crystal, space group, functional, remark, energy of formation [eV/atom]
CsRbO2Cl, "Cm, #8", LAK, doubtful: it includes the strain energy of another functional's geometry, -1.4
InGaB2As3Sb, "Cm, #8", r2SCAN-L, doubtful: it includes the strain energy of another functional's geometry, 0.1
Ti3Mo3Ge2Si, P-62m, DFT-r2SCAN, -, -0.5
Na2HgF5, "P4/mmm, #123", PET-MAD-S 1.6 (machine-learned potential), -, -1.9
Mg3Zn2In, "P4/mmm, #123", MACE-MPA-0 (machine-learned potential), -, -0.1
Mg3TiIr4, "P4/mmm, #123", RPA@r2SCAN, -, -0.6
YRuSi, "P4/nmm, #129", r2SCAN+rVV10, -, -0.9
V4CuZn, "P4/mmm, #123", DFT-PBEsol, -, 0.0
Zr6ZnP2, P-62m, WC, doubtful: it includes the strain energy of another functional's geometry, -0.8
CuHf2As3, "P-4m2, #115", WC, doubtful: it includes the strain energy of another functional's geometry, -0.7
BaIrZn3, "I4mm, #107", r2SCAN+SOC, -, -0.2
LaPd4Al3, R-3m, DFT (LDA), -, -0.9
Ti6Ga2N, "P-3m1, #164", PET-OMat-S (machine-learned potential), -, -0.7
CaAs2O6, "P-31m, #162", DFT-r2SCAN, -, -1.9
Na4OBrI, "I4mm, #107", MACE-MPA-0 (machine-learned potential), -, -1.5
Be5Co, F-43m, MACE-MPA-0 (machine-learned potential), -, -0.2